Calculated properties

Calculations on LaRu3Si2 (P6/mmm) with RPBE yield a density of states within about 0.2 eV of the Fermi energy of 0.904 states/eV per atom.

With PBEsol, we obtain for NbCoAl2 (P4/mmm) a density of states within about 0.2 eV of the Fermi energy of 0.779 states/eV per atom and an average Fermi velocity of 3.465 10⁵ m/s.

Calculations on TlBi2 (P6/mmm) with PBE yield a density of states within about 0.2 eV of the Fermi energy of 0.505 states/eV per atom and an average Fermi velocity of 10.14 10⁵ m/s.

Calculations on PtNiGe2 (Pmn21) with PBE yield a density of states within about 0.2 eV of the Fermi energy of 0.316 states/eV per atom.

With PBEsol, we obtain for Al2TeS (Fmmm) a density of states within about 0.2 eV of the Fermi energy of 0.118 states/eV per atom.

Calculations on corundum-type Ti2O3 (+1.5% uniaxial strain along [0001]) with rVV10 (remark: doubtful) yield a density of states within about 0.2 eV of the Fermi energy of 0.487 states/eV per atom.

Calculations on NbVZn6 (P4/mmm) (+3% biaxial strain in the (001) plane, other dimensions held) with LDA yield a density of states within about 0.2 eV of the Fermi energy of 0.478 states/eV per atom.

With rev-vdW-DF2, we obtain for InBNAs (P3m1) a density of states within about 0.2 eV of the Fermi energy of 0.377 states/eV per atom.

Calculations on Nb2CN (Pmmn) (+2% uniaxial strain along [001]) with r²SCAN yield a density of states within about 0.2 eV of the Fermi energy of 0.402 states/eV per atom.

With r²SCAN, we obtain for HfNbC2 (P-6m2) a density of states within about 0.2 eV of the Fermi energy of 0.596 states/eV per atom and an average Fermi velocity of 3.204 10⁵ m/s.

Calculations on GaBi (F-43m) (on the lattice of GaSb) with PBE (remark: doubtful) yield a density of states within about 0.2 eV of the Fermi energy of 0.056 states/eV per atom.

Calculations on Pd2Fe3 (I4/mmm) with PBE yield a density of states within about 0.2 eV of the Fermi energy of 0.691 states/eV per atom, a spin polarization P close to the Fermi level of -52.96 % and a maximum site-projected spin moment of 2.866 Bohr magnetons.

Calculations on TiWCr2C2 (P4mm) with r²SCAN yield a density of states within about 0.2 eV of the Fermi energy of 0.573 states/eV per atom.

Calculations on NbTa2Si6 (C222) with revTPSS yield a density of states within about 0.2 eV of the Fermi energy of 0.370 states/eV per atom.

Calculations on ordered Zr0.75Ti0.25N (Pm-3m) with PBE yield a density of states within about 0.2 eV of the Fermi energy of 0.381 states/eV per atom.

With PBEsol, we obtain for Ti5C2N3 (R-3m) (on the lattice of Zr5C2N3) a density of states within about 0.2 eV of the Fermi energy of 0.446 states/eV per atom.